Simulation summary

[DFT (r2SCAN)] monoclinic Y₃BiO₃ (yttrium bismuth oxide) (#12): highest longitudinal-optic (LO) polar mode frequency = 576 cm^-1
[r2SCAN and r2SCAN+rVV10] BaBS3 (P1): highest longitudinal-optic (LO) polar mode frequency = 980 cm^-1
[PBEsol+U] wolframite-type nickel molybdate: highest longitudinal-optic (LO) polar mode frequency = 873 cm^-1
[DFT (r2SCAN)] CaAg2S2 (P-3m1): highest longitudinal-optic (LO) polar mode frequency = 293 cm^-1